First-principles data

formula; space group; system; method; remark; result
HCOOH adsorbed on Si(111)-(1×1)-H with monolayer H termination of the top Si atoms; -; intact molecule, surface coverage 0.87 nm^-2; rev-vdW-DF2//r2SCAN+rVV10; not checked against measurements; adsorption energy E_ads (negative = exothermic) -0.16 eV
polar orthorhombic (Pca21) Hf0.5Zr0.5O2 with Ca on 3.12% of the cation sites and compensating vacancies on 1.56% of the O sites; -; (001) film at -2% biaxial strain, one quasi-random Zr16Hf15CaO63 cell; r2SCAN+rVV10; -; "V/N_cation 32.79 Å3; ⟨δ_polar⟩ of the anions from fluorite sites 0.288 Å; average in-plane normal stress, (σ1 + σ2)/2, tension positive -9.7 GPa"
a free-standing (110) film of 8 cation layers cut from polar orthorhombic (Pca21) HfO2; -; polar axis c, with 3 HF taken up on each face per 36 Å² cell; LDA on r2SCAN+rVV10 geometries; not checked against measurements; "specific surface energy (mean of both faces, relative to the crystal and free HF at 0 K) -1.2 J/m^2; E_form from bulk monoclinic P21/c and free molecular HF at 0 K -295.2 meV per cation; bulk energy of the parent phase with respect to monoclinic P21/c bulk 48.6 meV per cation; average adsorption energy E_ads per HF molecule, referenced to the clean slab (negative if favourable) -2.339 eV"
MgAg2In; #225; grain-boundary-free, perfectly rough surfaces (p = 0), orientationally averaged; PBEsol + a Boltzmann size-effect model; "not checked against measurements; its bulk resistivity comes from a calculation that missed its lab check; the lattice has imaginary phonons at 295 K in one or more functionals"; "295 K resistivity of a square nanowire, 5 nm × 5 nm cross-section 29.6 micro-ohm cm; 295 K resistivity of a square nanowire, 10 nm × 10 nm cross-section 18.1 micro-ohm cm; 295 K resistivity of a square nanowire, 20 nm × 20 nm cross-section 12.2 micro-ohm cm; 295 K resistivity of a square nanowire, 50 nm × 50 nm cross-section 8.60 micro-ohm cm"
a-Al2O3 with OH coverage of 7.2 nm⁻²; -; "surface Al atom (bonded to 5 O, and to O of the adsorbate; 1.8 Å below the adsorbate-free surface's top heavy atom) beside intact adsorbed Ti(OMe)4, adsorbed at an areal density of 0.90/nm²"; PBEsol ΔSCF on r2SCAN+rVV10 geometries; "its lab check passed, but had no case like this; one small patch, and a learned potential made the glass; the surface is metastable, as it has a lower form; its calibration, in a metal, may not carry over"; Al 2p3/2 XPS binding energy referred to the vacuum level of the surface before adsorption and calibrated to a single measured peak 79.65 eV
pseudomorphic Ti on Au(111); -; -; r2SCAN+rVV10; -; ε = (a∥ − a0)/a0, with a0 from the film's own hcp (0001) -1.0 %
D022 HfGa3; -; relaxed using the r2SCAN functional; r2SCAN + Boltzmann transport with a constant mean free path; not checked against measurements; "Δρ⊥/ρ0 (orbital, averaged over three axes, Bλ = 100 T·nm) 0.62 %; Δρ⊥/ρ0 (orbital, averaged over three axes, Bλ = 1000 T·nm) 25 %; longitudinal Lorentz-force magnetoresistance Δρ/ρ0 (three-axis mean, B × mean free path = 100 T nm) 0.29 %; longitudinal Lorentz-force magnetoresistance Δρ/ρ0 (three-axis mean, B × mean free path = 1000 T nm) 9.9 %"
a-Si3N4 surface bearing 4.3 NH2 groups and 4.3 NH groups per nm²; -; octylphosphonic acid adsorbed, 2.33 nm² periodic slab model; transition-state theory on rev-vdW-DF2//r2SCAN+rVV10; "not checked against measurements; one patch of a glass that a learned potential made; the slab has a lower form"; "Arrhenius activation energy of molecular desorption at 250 °C 1.72 eV; log10 of the first-order rate constant for molecular desorption in s⁻¹ at 150 °C 1.5; log10 of the first-order rate constant for molecular desorption in s⁻¹ at 250 °C 5.4; log10 of the first-order rate constant for molecular desorption in s⁻¹ at 350 °C 8.1; log10 of the first-order rate constant for molecular desorption in s⁻¹ at 450 °C 10.0"
a-InGaZnO4; -; reaction In-O + H2O → In-OH + H-O of one molecule with one In-O bond, one In–O bond (2.12 Å, chosen for a low saddle-point energy), In under attack 6-fold coordinated by O, leaving O shared by 1 Zn and 2 In at 116° and 138° to the bond; r2SCAN+rVV10; "not checked against measurements; a learned potential made the glass; other bonds change too; the search is unsure in glasses with a metal"; ΔE(free molecule + empty glass → pre-reaction complex) -0.32 eV
AlH3Cl* → AlH3* + Cl* on Cu(111); -; -; r2SCAN+rVV10//rev-vdW-DF2; this method puts whole depositions too far uphill; reaction energy with each species adsorbed separately 0.35 eV
CH3CH* ⟶ CH2CH* + H* dissociation on the mixed Ru/Si-terminated (110) facet of RuSi (CsCl type); -; -; RPBE//rev-vdW-DF2; -; activation energy from the adsorbed reactant 0.54 eV
hydrogen-terminated Si(001)-2×1 surface with one germanium atom on the nearest equivalent top-layer site that is not bonded to the reacting site; -; reaction H* + H* → H2(g) (recombinative desorption) at the two atoms of one dimer (Si-H and Si-H), 2.36 nm² simulation cell; HSE06-D3(BJ)//r2SCAN+rVV10; r2SCAN+rVV10 missed its lab check on barriers; "Ea 2.65 eV; backward barrier from the adsorbed products 0.53 eV"
wurtzite GaN containing 41.7 at.% erbium relative to total cations; -; zero external stress, random alloy modelled by one Ga28Er20N48 SQS, no domain walls; PBEsol; not checked against measurements; "elastic modulus C11 217 GPa; elastic modulus C12 120 GPa; elastic modulus C13 116 GPa; elastic modulus C33 181 GPa; elastic modulus C44 58 GPa"
gaseous TiCpH2; -; name: (cyclopentadienyl)dihydridotitanium; ωB97M-V//ωB97X-D3(BJ); -; "change in cation energy upon geometry optimization from the neutral structure (cation rearranges) -1.31 eV; ΔE for anion relaxation from the neutral equilibrium structure -0.21 eV"
amorphous SiO2 with 4.1×10¹⁴ OH/cm²; -; "reaction O-[C3H9Si]* + HfI4 → O-HfI3* + [C3H9Si]I at a full inhibitor layer of (dimethylamino)trimethylsilane (bound by SiMe3(NMe2) + H* → SiC3H9* + C2H7N; 2.8 per nm²), less one molecule per cell,, 1.45 nm² surface unit cell, gas-phase pressure of 10 Pa"; transition-state theory on rev-vdW-DF2//r2SCAN+rVV10; "not checked against measurements; an unconfirmed saddle; one patch of a glass that a learned potential made; the slab has a lower form; with estimated vibrations"; common logarithm of the forward reaction rate coefficient (per second, from the adsorbed state) at 250 °C -8.5
O at the asymmetric 61.9° grain boundary (1 -5 5)/(-7 -1 1) (Σ17) in bcc Mo; -; lowest arrangement found, 1.41 solute atoms per nm²; r2SCAN; the solute changed the boundary's structure; "smallest distance between an oxygen atom and any molybdenum atom 2.04 Å; ⟨q_Bader⟩ of solute O -1.22 e; Voronoi volume averaged over the oxygen impurity atoms 12.8 Å3"
B1-phase GaN with Zn occupying 12.5% and Hf occupying 12.5% of cation sites; -; 0 GPa, Ga36Zn6Hf6N48 quasirandom supercell, single configuration; HSE06 on r2SCAN+rVV10 geometries; the same calculation in r2SCAN+rVV10 missed its lab check; energy relative to the wurtzite-type (B4) structure 647.1 meV per formula unit
an adlayer of CH3O on Si/Ti-terminated C54-TiSi2(131) (axes a < b < c); -; 1.11 nm² cell; rev-vdW-DF2; -; "eΦ at an adsorbate coverage of 6.3 per nm² 3.26 eV; average QTAIM (Bader) charge per adsorbate at 6.3 nm⁻² -0.70 e; eΦ at an adsorbate coverage of 9.0 per nm² 3.07 eV; average QTAIM (Bader) charge per adsorbate at 9.0 nm⁻² -0.68 e; eΦ at an adsorbate coverage of 10.0 per nm² 2.89 eV; average QTAIM (Bader) charge per adsorbate at 10.0 nm⁻² -0.72 e"
amorphous oxide of Ga and Zn in the atomic ratio 2:1; -; "Ga atom (bonded to 4 O; 3.75 Å from the defect) at interstitial H (charge -1; as a hydroxyl; nearest metals Zn at 2.4 Å, Zn at 2.5 Å, Zn at 2.6 Å, Zn at 2.8 Å and Ga at 2.8 Å)"; r2SCAN; "such values missed their lab check; a learned potential made the glass; metals trap two of the electrons, and in HSE06 such forms are almost never as stable as charge +1; includes a lasting rearrangement of the glass"; "⁷¹Ga quadrupolar coupling constant C_Q 13.8 MHz; η (EFG) 0.84"
amorphous Si2N2O functionalized with NH2 at 1.7/nm², OH at 3.4/nm² and NH at 3.4/nm²; -; "reaction O-[C3H9Si]* + MoO2Cl2 → O-MoOCl2(O[C3H9Si])* at a full inhibitor layer of (dimethylamino)trimethylsilane (bound by SiMe3(NMe2) + H* → SiC3H9* + C2H7N; 2.5 per nm²), less one molecule per cell,, 1.18 nm² surface unit cell, gas-phase pressure of 10 Pa"; transition-state theory on r2SCAN+rVV10; "not checked against measurements; an unconfirmed saddle; its edge-sharing tetrahedra may be unusually reactive; one patch of a glass that a learned potential made; the product can fall back, so it assumes a further step that takes 1 s; the slab has a lower form; with estimated vibrations"; "log10 of the site-normalised net rate (s⁻¹) at 250 °C, parallel reactions not considered -12.3; log10 of the site-normalised net rate (s⁻¹) at 400 °C, parallel reactions not considered -12.2; log10 of the site-normalised net rate (s⁻¹) at 550 °C, parallel reactions not considered -12.6"
bare, unpassivated (110) NiAl; -; "C atom (in a molecule with no bond to the surface; bonded to 2 H and 2 C; one of 2 alike) of intact adsorbed Ru(EtCp)2, adsorbed at an areal density of 1.08/nm²"; r2SCAN+rVV10; -; "minimum bond distance r_min(C–H) 1.09 Å; C-H bond length (max) 1.10 Å; shortest C-C bond distance 1.50 Å; longest C–C bond 1.52 Å; height h above the top non-H atom of the adsorbate-free slab 5.0 Å"
Si_C near the interface of SiO2 with the polar (0001) and (000-1) faces of 4H-SiC; -; 1.1 Å deep in 4H-SiC from interface 1, SiO2 on the (0001) Si face, 4-fold Si-coordinated site; HISS; "one site in one model; the same calculation in HSE06 missed its lab check"; U_eff = E(q+1) + E(q−1) − 2E(q) at q = +1 0.20 eV
gas-phase electron-impact dissociative ionization CH2FCN + e⁻ → H⁺ + CHFCN + 2e⁻; -; parent molecule: fluoroacetonitrile; CCSD(T)//ωB97X-D3(BJ); -; thermochemical threshold at 0 K 17.55 eV
amorphous phase of In-Ga-Zn-O with 2:2:1 cation stoichiometry; -; "O atom (bonded to 1 In, 1 Ga and 2 Zn; 2.73 Å from the defect) at interstitial H (charge +1; as a hydroxyl; nearest metals Ga at 2.4 Å, Ga at 2.4 Å, In at 2.9 Å, In at 3.1 Å and Ga at 3.1 Å)"; LAK on r2SCAN geometries; "such values missed their lab check; a learned potential made the glass"; electric quadrupole coupling constant C_Q of the O-17 nucleus 3.15 MHz
L12 Al3Sc(111) / about 10 Å of melt-quenched TiN / L12 Al3Sc(111) junction; -; lowest-energy of 3 small structures, listed bottom→top, close-packed directions aligned, lower and upper leads twinned; PBEsol + Landauer transport; "the same calculation in r2SCAN missed its lab check on sharp joins of pure metals; a learned potential made the glass; the film has reacted with the leads; its magnetic state is unsure"; "spin-up specific resistance 10.3 fΩ m²; spin-down RA product 10.3 fΩ m²"
Ag in the Σ = 5 (210) symmetric tilt boundary of fcc Rh, tilt axis [001]; -; substitutional solute on the Rh site, 1.24 atoms nm⁻²; r2SCAN + Landauer transport; "this method missed its lab check on pure metals' clean boundaries; may not be converged"; "RA_doped − RA_clean 0.043 fΩ m²; Sharvin-corrected specific resistance 0.352 fΩ m²; average probability of electron reflection 45.3 %; Landauer conductance divided by cross-sectional area 1.288 ×10¹⁵ S/m²"
gas-phase reaction SiMeCl3 + NH3 → SiCl3(NH2) + CH4; -; -; transition-state theory on r2SCAN-D4//PBE0-D3(BJ); "not checked against measurements; the barrier from the reactants' complex may be much higher"; "log10 of the pseudo-first-order rate constant in s⁻¹ at 100 Pa of co-reactant and 200 °C -18.8; log10 of the pseudo-first-order rate constant in s⁻¹ at 100 Pa of co-reactant and 300 °C -15.1; log10 of the pseudo-first-order rate constant in s⁻¹ at 100 Pa of co-reactant and 400 °C -12.5"
P + In system (two neutral atoms in free space); -; lowest-lying state found, central collision (b = 0), energy in the centre-of-mass frame; scalar-relativistic ωB97M-V; not checked against measurements; "minimum internuclear distance at a collision energy of 1000 eV 0.556 Å; minimum internuclear distance at a collision energy of 3000 eV 0.3771 Å"
CdS; #186; inversion boundary (IDB* model) with (10-10) boundary plane, stretched by 3% perpendicular to the plane, with the work term for that constant stress included; LDA on r2SCAN geometries; not checked against measurements; planar fault energy 97.6 mJ/m²
beta-Ga2O3; #12; vacant O lattice site, O site, CN = 4, charge state 0; PBEsol; "a lower structure may have been missed; this charge state may not be the stable one"; "d(vacancy–Ga) for the closest Ga 1.55 Å; vacancy–Ga distance (2nd nearest Ga atom) 2.00 Å; distance of the 3rd through 4th nearest gallium atoms from the vacant lattice site 2.16 Å"
gas-phase reaction NbCl4Br → NbCl4 + Br; -; -; a collision-limit estimate on r2SCAN-D4//PBE0-D3(BJ); not checked against measurements; "maximum possible log10 k∞ at 200 °C, k∞ in s⁻¹ -9.4; maximum possible log10 k∞ at 300 °C, k∞ in s⁻¹ -4.9; maximum possible log10 k∞ at 400 °C, k∞ in s⁻¹ -1.7"
PdAl; P213; (210) surface, outer planes as cut: Pd/Al/Al/Pd at depths of 0.0/0.1/0.2/0.3 Å; r2SCAN+rVV10//rev-vdW-DF2; not checked against measurements; specific surface energy 2.3 J/m^2